First-principles data

Compound & Symmetry & System & Functional & Result \\
\hline
CaPd2Sn & P63/mmc & (10-10) surface, 7.9 Å film & DFT (PBEsol) & electronic density of states near the Fermi level (within about 0.2 eV) 0.455 states/eV per atom \\
rhombohedral YRhAl4Ge2 & R-3m & - & optB88-vdW & electronic density of states near the Fermi level (within about 0.2 eV) 0.253 states/eV per atom \\
rhombohedral W6Ag (10-10) & R-3 & 6.9-Å-thick slab & DFT (PBEsol) & electronic density of states near the Fermi level (within about 0.2 eV) 0.831 states/eV per atom \\
YFe4Ge2 & - & (100)-cut slab, roughly 7 angstroms thick & BEEF-vdW & electronic density of states near the Fermi level (within about 0.2 eV) 0.921 states/eV per atom; spin polarization near the Fermi level -17.53 %; maximum spin magnetic moment on a single atom 2.059 μ_B \\